Computed values

PBEsol on HSE06 geometries run on monoclinic gallium oxide, C dopant on an O site next to a Mg dopant on a Ga site (C(O)–Mg(Ga)), charge +2, spin 1/2, on the O site with 3 Ga at a mean 1.91 Å and the Ga site with 6 O at a mean 2.00 Å, about C1 symmetry, nucleus: Ga with 3 O at 1.81 to 1.86 Å and 1 C at 2.01 Å, 2.01 Å from the atom with the most spin (remark: the isotropic part lacks core polarization) finished: isotropic hyperfine parameter a(⁶⁹Ga) = 91.4 MHz, Ga-69 dipolar hyperfine constant A_dip (A∥ = A_iso + 2A_dip) = 15.1 MHz
r2SCAN ΔSCF on r2SCAN+rVV10 geometries run on surface of dried amorphous SiO2, with exposed Si atoms under strain and 1.4 free OH per square nanometre, C atom (bonded to H, 2 C and Ru, and to Si of the surface) of intact adsorbed (benzene)(1,3-cyclohexadiene)ruthenium, at a coverage of 0.69/nm² (remark: its lab check passed, but had no case like this; one small patch, and a learned potential made the glass; the surface is metastable, as it has a lower form) finished: binding energy Eb of the carbon 1s level with respect to the vacuum level of the surface without adsorbates (calibrated to one measured line) = 291.05 eV